Computed values

La2 Mg1 Sn2 Zn1 (space group Immm, No. 71) by DFT (PBEsol) -> density of states within about 0.2 eV of the Fermi energy 0.517 states/eV per atom, arithmetic mean of the Voigt and Reuss shear moduli 34.11 GPa, polycrystalline Young's modulus (Hill) 85.45 GPa, Poisson's ratio (Voigt–Reuss–Hill average) 0.253, longitudinal wave speed c$_{L}$ in a polycrystal 4.042 km/s, transverse acoustic velocity v$_{T}$ in polycrystalline form 2.326 km/s
Al1 Lu2 O6 Y1 (space group R-3, No. 148), with the lattice vectors of La$_{2}$YAlO$_{6}$ by DFT (r2SCAN) -> average nearest-neighbor distance 2.062 angstrom, mean distance between the lutetium site and the 6 closest atoms 2.293 angstrom
Al1 B1 Ga4 N4 Sb2 (space group Cm, No. 8) by hybrid DFT (HSE06) -> density of states within about 0.4 eV of the Fermi energy 0.109 states/eV per atom
K2 O4 U1 (space group I4/mmm, No. 139), +3% (100) biaxial strain by DFT (r2SCAN) -> lowest q = 0 optical phonon frequency ν$_{opt}$ (minus sign if imaginary) 88.72 cm⁻¹, ε$_{∞}$ (isotropic average) 3.484, orientationally averaged refractive index in the long-wavelength limit 1.867
O4 Ta1 Tl1 (space group P2/c, No. 13) by DFT (PBEsol) -> Debye characteristic temperature from elastic data 329.0 K
Bi2 Ga1 In1 (space group R3m, No. 160) by GAM -> density of states within about 0.4 eV of the Fermi energy 0.142 states/eV per atom
Pd10 Ta1 V1 (space group C2/m, No. 12) by DFT (r2SCAN) -> V/N 15.0 A^3/atom
Ge1 O8 Si3 (space group I-42m, No. 121) by rev-vdW-DF2 -> computed minimum direct energy gap 4.006 eV
TiNbRu2Co2 (space group Imm2), +0.75% biaxial strain in the (010) plane by DFT (PBEsol) -> density of states within about 0.2 eV of the Fermi energy 1.225 states/eV per atom, strain energy 1.844 meV per atom, direction-averaged in-plane stress σ$_{ip}$ (positive for tension) 2.925 GPa
Pd4 Si5 V1 (space group P3m1, No. 156) by DFT (PBEsol) -> density of states within about 0.2 eV of the Fermi energy 0.488 states/eV per atom
Ga2 Ru2 Sr1 (space group I4/mmm, No. 139) by DFT (LDA) -> ΔH$_{f}$ -0.22 eV atom⁻¹
As1 B3 In1 Sb3 (space group Amm2, No. 38) by DFT (PBEsol) -> lowest q = 0 optical phonon frequency ν$_{opt}$ (minus sign if imaginary) 36.12 cm⁻¹, R at 589 nm 40.60 %, n(589 nm) 4.423, n(193 nm) 1.128, k at 193 nm 2.713
Ag1 Hg1 Rb1 Se2 (space group I-4m2, No. 119) by DFT (r2SCAN) (remark: doubtful) -> orientationally averaged effective hole mass (harmonic average) 1.493 m_e
In2Ga2Al2PN5 (space group C2) by DFT (PBEsol) -> V/N 13.6 A^3/atom
Si1 Sn1 (space group F-43m, No. 216), (111) in-plane biaxial strain of +1.5%, no out-of-plane cell relaxation by hybrid DFT (HSE06) -> computed minimum direct energy gap 1.090 eV, orientationally averaged effective hole mass (harmonic average) 0.121 m_e, strain energy 5.970 meV per atom, direction-averaged in-plane stress σ$_{ip}$ (positive for tension) 2.326 GPa
PrAg2In (space group Fm-3m) by DFT (r2SCAN) (remark: not the ground state; doubtful: the run may have ended in a false, metastable or unconverged electronic or spin state) -> magnetic moment 0.56 μ_B/atom